First-principles data

Calculations on Cu at the B position in cubic BN with r²SCAN (remark: the spin is unsure) yield a Cu local moment for q = -1 (PAW sphere) of 0.49 μB.
Calculations on the Cu_Ti defect in tetragonal PbTiO3 with r²SCAN (remark: the spin is unsure; this charge state isn't settled) yield a Cu local moment for q = -1 (PAW sphere) of 0.91 μB and a Cu local moment for q = -2 (PAW sphere) of 0.66 μB.
Calculations on the Cu_Hf defect in ordered Hf0.5Zr0.5O2 (P21) (ordered alloy) with r²SCAN (remark: the spin is unsure) yield a Cu local moment for q = +1 (PAW sphere) of 0.91 μB, a Cu local moment for q = -1 (PAW sphere) of 0.91 μB and a Cu local moment for q = -2 (PAW sphere) of 0.67 μB.
With r²SCAN, we obtain for Cu on Y's site in cubic Y2O3 (Ia-3) (on the 8a site with 6 O neighbours at a mean 2.28 Å) (remark: the spin is unsure) a Cu local moment for q = 0 (PAW sphere) of 0.89 μB and a Cu local moment for q = -1 (PAW sphere) of 0.66 μB.